[r2SCAN+rVV10] Im-3m W(110) on Fd-3m La2Zr2O7(110) (remark: this method failed a lab check: work of separation): work of separation W_sep = 1.12 J/m²
[r2SCAN+rVV10] P63/mmc Mg(0001) on Fm-3m CaS(100) (remark: this method failed a lab check: work of separation): work of separation W_sep = 0.445 J/m²
[r2SCAN+rVV10] F-43m GaAs(110) on P4/nmm SnO(001): work of separation W_sep = 0.439 J/m², shortest interfacial contact distance = 2.77 angstrom, interface dipole Δ = 0.703 eV
[r2SCAN+rVV10] cubic Mo(100) on top of hexagonal WC(10-10): work of separation W_sep = 5.35 J/m², shortest interfacial contact distance = 2.03 angstrom, interfacial contact potential = -1.61 eV
[r2SCAN+rVV10] Pm-3m NbIr3(111) on P63/mmc WSe2(0001) (remark: this method failed a lab check: work of separation): work of separation W_sep = 1.31 J/m²
[r2SCAN+rVV10] hexagonal WSe2(0001) on top of cubic Rb2O(111): work of separation W_sep = 0.342 J/m², shortest interfacial contact distance = 3.42 angstrom, interface dipole Δ = 2.45 eV
[r2SCAN+rVV10] Pd(111) coating on Mg-terminated KMgF3(001) (cubic perovskite structure) (remark: this method failed a lab check: a work of adhesion's change between two substrates): work of separation W_sep = 0.620 J/m², metal–substrate work of adhesion Wa (not exceeding 2σ_metal) = 0.620 J/m², Young's contact angle = 132 deg
[r2SCAN+rVV10] P212121 BaGeO3(001) on R-3c AlF3(0001): work of separation W_sep = 1.10 J/m², shortest interfacial contact distance = 1.75 angstrom, interface dipole Δ = -3.00 eV
[r2SCAN+rVV10] hexagonal WS2(0001) on top of rhombohedral Cr2O3(0001): work of separation W_sep = 0.519 J/m², shortest interfacial contact distance = 2.62 angstrom, interface dipole Δ = 0.116 eV
[r2SCAN+rVV10] monoclinic Cu6Sn5(100) on top of tetragonal HfO2(100), coincidence cell 2 (remark: this method failed a lab check: work of separation): work of separation W_sep = 0.849 J/m²
[r2SCAN+rVV10] Im-3m Fe(111) on R-3m RbSmO2(0001) (remark: this method failed a lab check: work of separation): work of separation W_sep = 0.319 J/m²
[r2SCAN+rVV10] orthorhombic La3TaO7(110) on top of trigonal AgScSe2(0001): work of separation W_sep = 1.74 J/m², shortest interfacial contact distance = 2.29 angstrom, interface dipole Δ = -1.18 eV
[r2SCAN+rVV10] cubic AuZn(110) on top of orthorhombic ZnSiN2(010) (remark: this method failed a lab check: work of separation): work of separation W_sep = 1.91 J/m²
[r2SCAN+rVV10] orthorhombic YGe3(010) on top of monoclinic CuAl(001): work of separation W_sep = 2.54 J/m², shortest interfacial contact distance = 2.51 angstrom, interfacial contact potential = 0.309 eV
[r2SCAN+rVV10] cubic LaH2(111) on top of rhombohedral CuAlO2(01-12) (remark: this method failed a lab check: work of separation): work of separation W_sep = 1.04 J/m²
[r2SCAN+rVV10] cubic TiC(100) on top of cubic AgI(100) (remark: this method failed a lab check: work of separation): work of separation W_sep = 0.532 J/m²